First-principles data

Formula & Method & Result \\
\hline
CaGe₂O₅(010)/Si(100) & r2SCAN+rVV10 with HSE06 band edges & valence band step from Si to CaGe₂O₅ -3.91 eV; conduction band step from Si to CaGe₂O₅ -0.358 eV \\
Ge/In₀.₃₁₂₅Al₀.₂₅Ga₀.₄₃₇₅As, pseudomorphic on Ge(110) & HSE06 + spin-orbit coupling & valence band step from In₀.₃₁₂₅Al₀.₂₅Ga₀.₄₃₇₅As to Ge 0.556 eV; calculated band gap of Ge 0.716 eV; calculated band gap of In₀.₃₁₂₅Al₀.₂₅Ga₀.₄₃₇₅As 1.29 eV \\
K₂SnCl₆(110) on a CuInSe₂(110) substrate & r2SCAN+rVV10 & W_sep 0.140 J/m2; closest atomic contact across the interface 2.83 Å; interfacial dipole -0.460 eV \\
Fm-3m Mg2Ge(111) on I4/mmm Bi2O2Se(101) & r2SCAN+rVV10 with HSE06 band edges & valence band step from Bi₂O₂Se to Mg₂Ge 1.56 eV; conduction band step from Bi₂O₂Se to Mg₂Ge 1.03 eV \\